## RhNi$_{3}$La$_{2}$Sb$_{4}$ in P$\bar{4}$m2, no. 115
r2SCAN results
unscreened Drude plasma frequency ħω_p: 3.48 eV
minimum Drude plasma frequency over polarization directions: 2.73 eV
lowest volume plasmon energy E$_{p}$: 14.92 eV
fraction of incident sunlight absorbed by an opaque specimen: 46 %
T$_{lum}$ (film thickness 10 nm): 30 %
bandwidth of hyperbolic dispersion: 0.00 eV

## NdB$_{2}$C$_{2}$ in P4/mbm, no. 127
r2SCAN results
unscreened Drude plasma frequency ħω_p: 5.13 eV
minimum Drude plasma frequency over polarization directions: 4.91 eV
lowest volume plasmon energy E$_{p}$: 1.61 eV
energy width of the transparent range above the plasmon: 0.00 eV
fraction of incident sunlight absorbed by an opaque specimen: 51 %
T$_{lum}$ (film thickness 10 nm): 63 %

## Mg3Ga6Al in Immm
r2SCAN results
unscreened Drude plasma frequency ħω_p: 6.66 eV
minimum Drude plasma frequency over polarization directions: 5.36 eV
lowest volume plasmon energy E$_{p}$: 13.60 eV
Q$_{LSP}$ (−ε′/ε″) at 633 nm: 0.75
fraction of incident sunlight absorbed by an opaque specimen: 21 %
T$_{lum}$ (film thickness 10 nm): 9 %

## CuIrLaCa in Amm2, no. 38
r2SCAN results
unscreened Drude plasma frequency ħω_p: 3.52 eV
minimum Drude plasma frequency over polarization directions: 2.50 eV
lowest volume plasmon energy E$_{p}$: 9.31 eV
fraction of incident sunlight absorbed by an opaque specimen: 48 %
T$_{lum}$ (film thickness 10 nm): 31 %
bandwidth of hyperbolic dispersion: 0.00 eV

## La$_{2}$Ge$_{2}$Se in R$\bar{3}$m, no. 166
r2SCAN+rVV10 results
unscreened Drude plasma frequency ħω_p: 3.75 eV
minimum Drude plasma frequency over polarization directions: 1.88 eV
lowest volume plasmon energy E$_{p}$: 13.28 eV
Q$_{LSP}$ (−ε′/ε″) at 633 nm: 0.54
fraction of incident sunlight absorbed by an opaque specimen: 45 %
T$_{lum}$ (film thickness 10 nm): 41 %

## CoGe$_{4}$ in I4/mmm, no. 139
r2SCAN results
unscreened Drude plasma frequency ħω_p: 5.17 eV
minimum Drude plasma frequency over polarization directions: 4.35 eV
lowest volume plasmon energy E$_{p}$: 18.11 eV
fraction of incident sunlight absorbed by an opaque specimen: 38 %
T$_{lum}$ (film thickness 10 nm): 18 %
bandwidth of hyperbolic dispersion: 0.00 eV

## BaMg2In in P4/nmm
r2SCAN results
unscreened Drude plasma frequency ħω_p: 3.34 eV
minimum Drude plasma frequency over polarization directions: 2.39 eV
lowest volume plasmon energy E$_{p}$: 9.72 eV
Q$_{LSP}$ (−ε′/ε″) at 633 nm: 0.57
fraction of incident sunlight absorbed by an opaque specimen: 38 %
T$_{lum}$ (film thickness 10 nm): 30 %

## InAu$_{3}$ in Pmmn, no. 59
r2SCAN results
unscreened Drude plasma frequency ħω_p: 8.36 eV
minimum Drude plasma frequency over polarization directions: 7.73 eV
Q$_{LSP}$ (−ε′/ε″) at 633 nm: 0.79
fraction of incident sunlight absorbed by an opaque specimen: 22 %
T$_{lum}$ (film thickness 10 nm): 31 %
bandwidth of hyperbolic dispersion: 0.00 eV

## Ir$_{3}$MgLa$_{2}$Si$_{4}$ in P$\bar{4}$m2, no. 115
r2SCAN results
unscreened Drude plasma frequency ħω_p: 3.80 eV
minimum Drude plasma frequency over polarization directions: 2.22 eV
lowest volume plasmon energy E$_{p}$: 15.98 eV
Q$_{LSP}$ (−ε′/ε″) at 633 nm: 0.30
fraction of incident sunlight absorbed by an opaque specimen: 43 %
T$_{lum}$ (film thickness 10 nm): 38 %

## Sn$_{3}$Li$_{7}$ in P2$_{1}$/m, no. 11
r2SCAN results
unscreened Drude plasma frequency ħω_p: 3.30 eV
minimum Drude plasma frequency over polarization directions: 2.63 eV
lowest volume plasmon energy E$_{p}$: 12.69 eV
fraction of incident sunlight absorbed by an opaque specimen: 52 %
T$_{lum}$ (film thickness 10 nm): 30 %
bandwidth of hyperbolic dispersion: 0.00 eV

## Ag$_{2}$MgCa in P4/mmm, no. 123
r2SCAN results
unscreened Drude plasma frequency ħω_p: 6.57 eV
lowest volume plasmon energy E$_{p}$: 9.57 eV
Q$_{LSP}$ (−ε′/ε″) at 633 nm: 1.4
fraction of incident sunlight absorbed by an opaque specimen: 21 %
T$_{lum}$ (film thickness 10 nm): 34 %
bandwidth of hyperbolic dispersion: 0.00 eV

## Ni$_{3}$Ge in I4/mmm, no. 139
r2SCAN results
unscreened Drude plasma frequency ħω_p: 5.28 eV
minimum Drude plasma frequency over polarization directions: 4.49 eV
lowest volume plasmon energy E$_{p}$: 18.80 eV
Q$_{LSP}$ (−ε′/ε″) at 633 nm: 0.52
fraction of incident sunlight absorbed by an opaque specimen: 36 %
T$_{lum}$ (film thickness 10 nm): 29 %